At the r²SCAN level, tetragonal PbSnMgSe<sub>3</sub> [I4mm, No. 107] shows a theoretical lowest direct bandgap of 0.694 eV. At the r2SCAN-L level, rhombohedral CdSiCl<sub>6</sub> [R-3, No. 148] shows a volume per atom of 22.0 Å³ per atom. According to WC, trigonal Cu<sub>2</sub>Se [P-3m1, No. 164] (remark: doubtful) has an avg. Fermi velocity v<sub>F</sub> of 4.600 10⁵ m/s. At the HISS level, perfluoronaphthalene (C<sub>10</sub>F<sub>8</sub>) (uniaxial strain ∥ [010]: +1.6%) shows a theoretical lowest direct bandgap of 4.294 eV. According to GFN1-xTB (tight binding), rhombohedral In<sub>2</sub>Ga<sub>4</sub>AlP<sub>7</sub> [R3m, No. 160] has a volume per atom of 23.1 Å³ per atom. At the PET-OMat-S (machine-learned potential) level, rhombohedral NaCdI<sub>3</sub> [R-3, No. 148] ((0001) in-plane biaxial strain of -2%) shows a strain energy per atom of 3.034 meV/atom and a mean in-plane stress σ<sub>∥</sub> (positive = tensile) of -0.593 GPa. According to PET-OMAD-S (machine-learned potential), monoclinic LiZnIn [C2/m, No. 12] has a volume per atom of 18.1 Å³ per atom. At the GAM level, tetragonal NiSiP<sub>2</sub> [P-4m2, No. 115] ((001) in-plane biaxial strain of -0.5%) shows a DOS within ~0.2 eV of E<sub>F</sub> of 0.403 states/eV per atom, an avg. Fermi velocity v<sub>F</sub> of 4.674 10⁵ m/s, a strain energy per atom of 0.381 meV/atom and a mean in-plane stress σ<sub>∥</sub> (positive = tensile) of -0.729 GPa. According to r²SCAN, rhombohedral Zr<sub>2</sub>OsCo [R-3m, No. 166] ((110) in-plane biaxial strain of +1.5%) (remark: not the ground state) has a volume per atom of 17.5 Å³ per atom. According to r²SCAN, rhombohedral In<sub>2</sub>GaBN<sub>4</sub> [R3m, No. 160] has a theoretical bandgap of 0.61 eV. At the HSE06+D3 level, triclinic C<sub>14</sub>H<sub>8</sub>Fe<sub>2</sub>N<sub>6</sub>O<sub>4</sub>S<sub>4</sub> [P-1, No. 2] shows a highest spin magnetic moment among all atomic sites of 3.229 μ_B. At the PET-MAD-S 1.6 (machine-learned potential) level, orthorhombic ordered LaGe<sub>0.25</sub>Si<sub>0.75</sub> [Pmm2, No. 25] ((001) in-plane biaxial strain of -1.5%) shows a volume per atom of 25.3 Å³ per atom. According to PET-OMat-S (machine-learned potential), tetragonal V<sub>4</sub>W<sub>5</sub> [I4/mmm, No. 139] has a Voigt–Reuss–Hill shear modulus of 73.12 GPa, an E<sub>Hill</sub> of 199.2 GPa, a c<sub>11</sub> of 365.9 GPa, a c<sub>12</sub> of 178.0 GPa, a c<sub>13</sub> of 176.2 GPa and a c<sub>33</sub> of 367.8 GPa. According to GGA-PBEsol, monoclinic ordered GaSe<sub>0.5</sub>S<sub>0.5</sub> [P2/m, No. 10] (uniaxial strain ∥ [010]: -1%) has a directionally averaged hole effective mass (harmonic mean) of 0.553 mₑ, a strain energy per atom of 0.607 meV/atom and a stress along the uniaxial loading direction (positive for tension) of -0.862 GPa. At the PET-OMAD-S (machine-learned potential) level, trigonal ZrCo<sub>2</sub>Sb<sub>2</sub> [P-3m1, No. 164] (under 1.5 GPa) shows a volume per atom of 17.7 Å³ per atom. According to GGA-PBEsol, tetragonal HfIr<sub>5</sub>Sn<sub>4</sub> [P4/mmm, No. 123] has a heat of formation of -0.17 eV/atom. At the PET-OMAD-S (machine-learned potential) level, hexagonal NbPd<sub>2</sub>Al [P6<sub>3</sub>/mmc, No. 194] shows a frequency of the lowest Γ-point optical mode (negative values denote imaginary frequencies) of 77.35 cm⁻¹. According to DD-RSH-CAM, tetragonal Cd<sub>2</sub>GeO<sub>4</sub> [I4/mmm, No. 139] has an onset energy of strong light absorption (abs. coeff. 10/μm) of 4.353 eV, a spectral reflectance at 589 nm of 11.20 %, a refractive index at a wavelength of 589 nm of 2.006, an extinction coefficient κ (λ = 589 nm) of 0.000, a refractive index at a wavelength of 193 nm of 2.145 and an extinction coefficient κ (λ = 193 nm) of 0.617. According to r2SCAN+D3(BJ), VMo2S4Te2 [P3m1] (on the lattice of WMo2S4Te2) has a nearest-neighbor distance averaged over all atoms of 2.501 Å and an average of the 6 shortest interatomic distances from the V site of 2.385 Å. At the r²SCAN level, trigonal Sr<sub>2</sub>CdH<sub>6</sub> [P-3m1, No. 164] shows a heat of formation of -0.37 eV/atom. At the r²SCAN level, tetragonal Nb<sub>7</sub>Sn [I4/mmm, No. 139] shows a spectral reflectance at 589 nm of 59.28 %, a refractive index at a wavelength of 589 nm of 2.683, an extinction coefficient κ (λ = 589 nm) of 3.576, a refractive index at a wavelength of 193 nm of 1.111 and an extinction coefficient κ (λ = 193 nm) of 2.700. At the MACE-MPA-0 (machine-learned potential) level, tetragonal LiLuCl<sub>4</sub> [I4<sub>1</sub>/a, No. 88] ((100) in-plane biaxial strain of +2.4%) shows a strain energy per atom of 5.301 meV/atom and a mean in-plane stress σ<sub>∥</sub> (positive = tensile) of 1.536 GPa. At the r²SCAN level, Mn5Co [Pmmm] shows a volume per atom of 10.4 Å³ per atom. According to HSE, monoclinic TiMo<sub>2</sub>S<sub>8</sub> [C2/m, No. 12] (fixed ZrMo<sub>2</sub>S<sub>8</sub> cell) has a theoretical bandgap of 0.00 eV. At the PET-MAD-S 1.6 (machine-learned potential) level, orthorhombic ordered Cd<sub>0.5</sub>Zn<sub>0.5</sub>Te [Pna2<sub>1</sub>, No. 33] shows a volume per atom of 31.7 Å³ per atom. At the LAK level, monoclinic TiWPt<sub>2</sub>Si<sub>4</sub> [P2/m, No. 10] shows a theoretical bandgap of 0.00 eV. At the r²SCAN level, rhombohedral Ga<sub>4</sub>Al<sub>3</sub>Sb<sub>4</sub>As<sub>3</sub> [R3m, No. 160] shows a volume per atom of 26.3 Å³ per atom. At the HSE12s+SOC level, orthorhombic WPtGe [Pnma, No. 62] shows a theoretical bandgap of 0.00 eV. According to r²SCAN, rhombohedral Mg<sub>3</sub>VNi<sub>4</sub> [R-3m, No. 166] (uniaxial strain ∥ [11-20]: -0.8%) has a volume per atom of 13.1 Å³ per atom. According to r²SCAN, tetragonal Mg<sub>2</sub>SnSiN<sub>4</sub> [I-42m, No. 121] (under 3 GPa) has a theoretical bandgap of 1.95 eV. According to HISS+SOC, monoclinic Cd<sub>2</sub>Ge<sub>2</sub>Sb<sub>3</sub>P [C2, No. 5] (fixed Zn<sub>2</sub>Ge<sub>2</sub>Sb<sub>3</sub>P cell) has a theoretical bandgap of 1.05 eV. At the HSE level, Cu6InSn [P-6m2] shows a DOS within ~0.2 eV of E<sub>F</sub> of 0.242 states/eV per atom.